Computed values

Task: estimate the r²SCAN+rVV10 result for the etch step (*O)3Si(NH2) + HF(g) + H2O(g) → (*O)3SiF + H2O(g) + NH3(g) (HF replacing NH2, with H2O as the proton's relay) on α-cristobalite SiO2(101) with a surface NH2 density of 4.9 nm⁻² (computational cell spanning 1.63 nm² in the surface plane) (remark: the surface is metastable, as it has a lower form).
Answer: length of the new silicon–fluorine bond in the reaction product 1.58 Å

Task: estimate the r²SCAN+rVV10 result for the etch step (*Si)(*SiH)2Si• + CHF3(g) → (*Si)(*SiH)2SiF + CHF2(g) (the dangling bond taking F from CHF3) on Si(110) surface with each topmost Si atom bonded to one H atom (computational cell spanning 1.25 nm² in the surface plane).
Answer: length of the new silicon–fluorine bond in the reaction product 1.62 Å